1. Pt2CuZn in R-3m, no. 166, point defect V_Zn (q = 0), 36-atom simulation cell: DFT-HSE06 density of states within about 0.4 eV of the Fermi energy 0.378 states/eV per atom
2. Cr8BC3 in C2, no. 5: DFT-r2SCAN ΔE_f 0.12 eV/atom
3. Mn2AlSi in P4/mmm, no. 123: MS-PBEl density of states within about 0.2 eV of the Fermi energy 0.709 states/eV per atom, avg. Fermi velocity v_F 3.050 10⁵ m/s, electron spin polarization in an energy window around E_F -79.87 %, largest single-site spin moment (m_max) 1.339 μB
4. SrRhAs in P6_3/mmc, no. 194, point defect Sr_i (q = 0), 24-atom simulation cell: HSE12 density of states within about 0.4 eV of the Fermi energy 0.412 states/eV per atom
5. KAuCl4 in P21/c, Ge substituting for Au (site 1 of 2), 1 in 4: DFT-PBEsol total spin magnetic moment of the cell 1 μB, largest single-site spin moment (m_max) 0.392 μB
6. La3Ir in Pnma, (100) surface, 7.3 Å film: DFT-PBEsol surface energy γ 1.03 J m-2
7. Ga5AlN3Sb3 (0 1 0) in Cm, no. 8, 16.7 Å thick layer: DFT-PBEsol EA 4.14 eV
8. YbOs2 in P6_3/mmc, no. 194, point defect Ta_Yb, site fraction 1/12: PET-OMat-S (machine-learned potential) substitution energy E_sub 1.10 eV
9. Sr4RhAg (0 0 1) in C2/c, no. 15, 11.5 Å thick layer: DFT-r2SCAN surface energy γ 0.53 J m-2
10. Na2YScSe4 in P2/m: HISS calculated widest band gap in the vicinity of the Fermi level 2.834 eV, calculated highest occupied to lowest unoccupied eigenvalue gap 2.834 eV, Hill shear modulus 29.45 GPa, Hill-averaged Young's modulus 72.47 GPa, Poisson's ratio (Voigt–Reuss–Hill average) 0.231
11. Zr2AlN in R-3m, (11-20) surface, 6.4 Å film: PET-OMAD-S (machine-learned potential) surface energy γ 1.98 J m-2
12. Li2TlAsI6 (10-10) in R-3, no. 148, 8.3 Å thick layer: DFT-PBEsol E_vac − E_VBM 6.07 eV